Calculated properties

At the DFT-PBE level, NaB2 (P6/mmm, #191) shows a G-modulus of 52 GPa and an E-modulus of 132 GPa.
According to DFT-r2SCAN, Rb2LiAlF6 (Fm-3m) has a G-modulus of 18 GPa and an E-modulus of 49 GPa.
According to r²SCAN+rVV10, RbBr3 (Pnma) has a G-modulus of 6 GPa and an E-modulus of 15 GPa.
At the DFT-r2SCAN level, Ni6Si2As (P-62m, #189) shows a G-modulus of 64 GPa and an E-modulus of 174 GPa.
At the DFT-r2SCAN level, Ag2AuIn4Pb2 (I4/mmm, #139) shows a G-modulus of 12.1 GPa and an E-modulus of 33.8 GPa.
According to DFT-r2SCAN, Eu2IrGa (Amm2, #38) has a G-modulus of 20 GPa and an E-modulus of 52 GPa.
According to DFT-PBE, YB3 (Pbam, #55) has a G-modulus of 111 GPa and an E-modulus of 267 GPa.
At the DFT-r2SCAN level, Ni9Ga7 (I4/mmm, #139) shows a G-modulus of 64.9 GPa and an E-modulus of 174 GPa.
According to DFT-PBE, SmRu2SiN (Cmcm, #63) has a G-modulus of 76 GPa and an E-modulus of 202 GPa.
According to DFT-r2SCAN, Hf2ZnC (Cmcm, #63) has a G-modulus of 80.5 GPa and an E-modulus of 204 GPa.
At the DFT-r2SCAN level, lithium aluminum disulfide (Pna21, #33) shows a G-modulus of 25 GPa and an E-modulus of 63 GPa.
At the DFT-r2SCAN level, ordered CuGa0.5Al0.5S2 (I-4, #82) shows a G-modulus of 39 GPa and an E-modulus of 101 GPa.
At the DFT-r2SCAN level, AcTaO4 (I41/a, #88) shows a G-modulus of 32 GPa and an E-modulus of 88 GPa.
At the DFT-PBE level, ReMn3H2 (P-3m1, #164) (non-spin-polarized) shows a G-modulus of 180 GPa and an E-modulus of 448 GPa.
According to DFT-PBE, Zr3Ta2Os2Ir3 (Immm, #71) has a G-modulus of 72 GPa and an E-modulus of 195 GPa.
At the DFT-r2SCAN level, BaZnNpN3 (P21/m) shows a G-modulus of 47.2 GPa and an E-modulus of 121 GPa.
At the r²SCAN+rVV10 level, Ag3SbTe3 (Cc, #9) shows a G-modulus of 12.1 GPa and an E-modulus of 32.4 GPa.
According to DFT-r2SCAN, Cr6ZnSi (Pm-3, #200) has a G-modulus of 95 GPa and an E-modulus of 93 GPa.
According to r²SCAN+U, Al5CrO6(OH)6 (Pm, #6) has a G-modulus of 143 GPa and an E-modulus of 336 GPa.
At the DFT-r2SCAN level, B2 AuZn shows a G-modulus of 21 GPa and an E-modulus of 61 GPa.
At the DFT-r2SCAN level, HfGe2 (Cmcm) shows a G-modulus of 74 GPa and an E-modulus of 185 GPa.
According to DFT-PBE, Ba2Ti3V2O9 (P4/mmm, #123) has a G-modulus of 98.1 GPa and an E-modulus of 248 GPa.
At the DFT-r2SCAN level, GdCrB4 (Cmmm, #65) shows a G-modulus of 205.7 GPa and an E-modulus of 459 GPa.
According to DFT-r2SCAN, LiWN2 (P63/mmc, #194) has a G-modulus of 90 GPa and an E-modulus of 231 GPa.
According to DFT-r2SCAN, Li2CuAg2Al (I4/mmm, #139) has a G-modulus of 28 GPa and an E-modulus of 73 GPa.
According to DFT-PBE, B2 PdAl (Pm-3m) has a G-modulus of 51.6 GPa and an E-modulus of 139 GPa.
At the DFT-PBE level, TbMg9 (R-3m, #166) shows a G-modulus of 13 GPa and an E-modulus of 35 GPa.
According to DFT-r2SCAN, NaLiTa2O6 (R3) (no spin) has a G-modulus of 42 GPa and an E-modulus of 109 GPa.
At the DFT-PBE level, V2MnBC2 (Cmcm, #63) (non-spin-polarized) shows a G-modulus of 187 GPa and an E-modulus of 464 GPa.
According to DFT-PBE, TmVO4 (I41/a) has a G-modulus of 61 GPa and an E-modulus of 160 GPa.
According to r²SCAN+rVV10, KNb3Te6 (P-62m, #189) has a G-modulus of 14 GPa and an E-modulus of 35 GPa.
At the DFT-r2SCAN level, TiCoB3 (Imma) shows a G-modulus of 223 GPa and an E-modulus of 529 GPa.